First-principles data

PBEsol on HSE06 geometries gives interstitial C in α-quartz SiO2 [P3221] (charge +1, spin 1/2, about C1 symmetry, nucleus: O with 1 C at 1.17 Å, part of the defect and with the most spin) (remark: a lower, rearranged state exists) a ¹⁷O A_iso of -7.78 MHz, an anisotropic ¹⁷O hyperfine coupling constant b (A∥ = a + 2b) of -68.1 MHz, a nuclear quadrupole coupling constant of ¹⁷O of -4.58 MHz and a net unpaired spin inside the atomic Voronoi polyhedron of 0.399 electrons.
r2SCAN on HSE06 geometries predicts that interstitial Fe in monoclinic HfO2 [P21/c] (charge 0, spin 1, about C1 symmetry, nucleus: O with 3 Hf at 2.06 to 2.11 Å, 2.41 Å from the atom with the most spin) (remark: in a test radical the isotropic part was over 25% off the all-electron value) has a ¹⁷O A_iso of -13.1 MHz and an anisotropic ¹⁷O hyperfine coupling constant b (A∥ = a + 2b) of -3.00 MHz.